Computed values

When SiGa (Fm-3m) is calculated with LDA+SOC, the electronic DOS in a window of about ±0.2 eV centered on the Fermi energy is 0.405 states/eV per atom and the average Fermi velocity is 13.54 10⁵ m/s. When Sn3SiC4 (P-43m) is calculated with LAK, the CBM effective mass is 1.39 m_e. We ran DFT-LDA on NaAgSe (P4/nmm) and found that its length of lattice vector a is 4.131 angstrom, its c lattice constant is 7.094 angstrom, its crystal density is 5.757 g/cc, its mean distance to the closest neighbouring atom is 2.785 angstrom, its shortest Ag–neighbor distance in the first coordination shell is 2.726 angstrom and its maximum first-shell Ag–neighbour separation r_max is 3.175 angstrom. We ran PW91 on η2-AlCu (+2.4% (001) biaxial strain, out-of-plane dimension fixed) and found that its electronic DOS in a window of about ±0.2 eV centered on the Fermi energy is 0.212 states/eV per atom.